We ran MACE-MPA-0 (machine-learned potential) on alpha-Ga4GeO8 (C2/m, monoclinic) (biaxial ε∥ = -2%, (010) plane) and found that its strain energy per atom is 7.645 meV atom⁻¹ and its mean in-plane stress (negative in compression) is -5.530 GPa.
When AlSb (F-43m) (+3% biaxial strain in the (111) plane) is calculated with MACE-MPA-0 (machine-learned potential), the strain energy per atom is 16.86 meV atom⁻¹ and the mean in-plane stress (negative in compression) is 2.853 GPa.
We ran DFT (PBEsol) on B2NP (P3m1, trigonal) (under uniaxial strain of +1% in the [0001] direction) and found that its strain energy per atom is 1.712 meV atom⁻¹ and its uniaxial stress (tension positive) is 6.305 GPa.
We ran rSCAN on zinc-blende GaAs (F-43m, cubic) (under uniaxial strain of +1.6% in the [110] direction) and found that its strain energy per atom is 2.178 meV atom⁻¹ and its uniaxial stress (tension positive) is 1.888 GPa.
When ZnBaAsF (P4/nmm, tetragonal) (under uniaxial strain of -2.4% in the [100] direction, other dimensions fixed) is calculated with PET-OMAD-S+D3(BJ) (machine-learned potential), the strain energy per atom is 4.397 meV atom⁻¹ and the uniaxial stress (tension positive) is -2.994 GPa.
When Cd2SeTe (P3m1, trigonal) (biaxial ε∥ = +1.5%, (0001) plane) is calculated with PET-OMat-S (machine-learned potential), the strain energy per atom is 3.130 meV atom⁻¹ and the mean in-plane stress (negative in compression) is 0.991 GPa.
When BaSrTi2O6 (P4/mmm) (+1% uniaxial strain along [001], other dimensions held) is calculated with DFT (PBE), the strain energy per atom is 1.113 meV atom⁻¹ and the uniaxial stress (tension positive) is 2.798 GPa.
We ran GFN1-xTB (tight binding) on Ga7P6As (R3m, rhombohedral) ([0001]–[1-100] shear strain: +2.25%) and found that its strain energy per atom is 1.223 meV atom⁻¹ and its shear stress σs is 0.774 GPa.
When Sc2O3 (R-3c, rhombohedral) (under uniaxial strain of +2% in the [0001] direction, other dimensions fixed) is calculated with rigid-ion Morse (force field), the strain energy per atom is 4.407 meV atom⁻¹ and the uniaxial stress (tension positive) is 5.944 GPa.
We ran MACE-MPA-0 (machine-learned potential) on InGa2AlO6 (R3) (-0.75% biaxial strain in the (0001) plane) and found that its strain energy per atom is 1.445 meV atom⁻¹ and its mean in-plane stress (negative in compression) is -3.073 GPa.
We ran LCBOP (force field) on C (Fd-3m) (-0.5% biaxial strain in the (001) plane) and found that its strain energy per atom is 1.039 meV atom⁻¹ and its mean in-plane stress (negative in compression) is -5.906 GPa.
When Au2MnLa (P4/mmm, tetragonal) (biaxial ε∥ = +1%, (001) plane) is calculated with PET-OMat-S (machine-learned potential), the strain energy per atom is 0.953 meV atom⁻¹ and the mean in-plane stress (negative in compression) is 0.709 GPa.
We ran SevenNet-0 (machine-learned potential) on Bi2GaInS6 (P-6m2) (+1.5% uniaxial strain along [0001]) and found that its strain energy per atom is 0.896 meV atom⁻¹ and its uniaxial stress (tension positive) is 0.768 GPa.
We ran DFT (PBE) on In3P2As (Cm, monoclinic) (biaxial ε∥ = -1%, (001) plane) and found that its strain energy per atom is 1.969 meV atom⁻¹ and its mean in-plane stress (negative in compression) is -1.169 GPa.
When Mo2N (R-3m, rhombohedral) (under uniaxial strain of +1.5% in the [0001] direction, other dimensions fixed) is calculated with MACE-MPA-0 (machine-learned potential), the strain energy per atom is 4.064 meV atom⁻¹ and the uniaxial stress (tension positive) is 7.180 GPa.
When VNbO5 (Pmn2_1, orthorhombic) (under uniaxial strain of -2% in the [010] direction) is calculated with DFT (PBE), the strain energy per atom is 1.760 meV atom⁻¹ and the uniaxial stress (tension positive) is -1.930 GPa.
We ran DFT (PBE) on Co10B4CTe (I422, tetragonal) (-3% (001) biaxial strain, out-of-plane dimension fixed) (remark: doubtful) and found that its strain energy per atom is 30.65 meV atom⁻¹.
When Hg2Zn2S2TeSe (Pm, monoclinic) (biaxial ε∥ = -1%, (001) plane) is calculated with Stillinger-Weber (force field), the strain energy per atom is 1.870 meV atom⁻¹ and the mean in-plane stress (negative in compression) is -1.179 GPa.
We ran DFT (r2SCAN) on scheelite-type CaMoO4 (I41/a) (-1.5% biaxial strain in the (001) plane) and found that its strain energy per atom is 3.449 meV atom⁻¹ and its mean in-plane stress (negative in compression) is -2.929 GPa.
When AlGaScN3 (P3m1, trigonal) ([1-100]–[11-20] shear strain: +1.8%) is calculated with PET-OMAD-S (machine-learned potential), the strain energy per atom is 1.596 meV atom⁻¹ and the shear stress σs is 2.934 GPa.
We ran SevenNet-l3i5 (machine-learned potential) on Pt2GeSi (Pmn2_1, orthorhombic) (biaxial ε∥ = +1%, (010) plane) and found that its strain energy per atom is 1.081 meV atom⁻¹ and its mean in-plane stress (negative in compression) is 1.145 GPa.
When Cd6S2Se3Te (P31m) (-1.2% uniaxial strain along [0001]) is calculated with MACE-MPA-0 (machine-learned potential), the strain energy per atom is 0.750 meV atom⁻¹ and the uniaxial stress (tension positive) is -0.667 GPa.
We ran DFT (PBE) on PbSnSi2Ge4 (I-4, tetragonal) (biaxial ε∥ = +1%, (001) plane) and found that its strain energy per atom is 1.429 meV atom⁻¹ and its mean in-plane stress (negative in compression) is 0.932 GPa.
We ran DFT (PBEsol) on GeSi3O8 (Cmmm, orthorhombic) ([010]–[001] shear strain: +3.38%) and found that its strain energy per atom is 5.617 meV atom⁻¹ and its shear stress σs is 6.465 GPa.
We ran DFT (PBEsol) on Ti2Si3C5 (R3m) (+1.6% uniaxial strain along [1-100], other dimensions held) and found that its strain energy per atom is 3.216 meV atom⁻¹ and its uniaxial stress (tension positive) is 5.736 GPa.
We ran PET-OMat-S (machine-learned potential) on AlGa2InAs4 (Cm, monoclinic) (under uniaxial strain of -0.75% in the [001] direction) and found that its strain energy per atom is 0.378 meV atom⁻¹ and its uniaxial stress (tension positive) is -0.653 GPa.
We ran SevenNet-0 (machine-learned potential) on MgZnNF (P-6m2) (-3% biaxial strain in the (0001) plane) and found that its strain energy per atom is 18.38 meV atom⁻¹ and its mean in-plane stress (negative in compression) is -8.390 GPa.
When Cd4Te3Se (P-43m, cubic) ([001]–[110] shear strain: +1.8%) is calculated with bond-order (force field), the strain energy per atom is 0.712 meV atom⁻¹ and the shear stress σs is 0.393 GPa.
We ran PET-OMAD-S (machine-learned potential) on In6Se7 (P2_1/m, monoclinic) (under uniaxial strain of +2% in the [100] direction, other dimensions fixed) and found that its strain energy per atom is 1.960 meV atom⁻¹ and its uniaxial stress (tension positive) is 1.201 GPa.
When ZnCa3F8 (Cmmm, orthorhombic) (biaxial ε∥ = -2.4%, (100) plane) is calculated with DFT (PBEsol), the strain energy per atom is 11.21 meV atom⁻¹ and the mean in-plane stress (negative in compression) is -4.904 GPa.
When ZnCd7S8 (P3m1, trigonal) (biaxial ε∥ = +1.6%, (11-20) plane) is calculated with PET-OMat-S (machine-learned potential), the strain energy per atom is 3.269 meV atom⁻¹ and the mean in-plane stress (negative in compression) is 1.305 GPa.
We ran PET-OMat-S+D3(BJ) (machine-learned potential) on ZnCdP2S6 (C2, monoclinic) (biaxial ε∥ = +2%, (001) plane) and found that its strain energy per atom is 6.568 meV atom⁻¹ and its mean in-plane stress (negative in compression) is 2.454 GPa.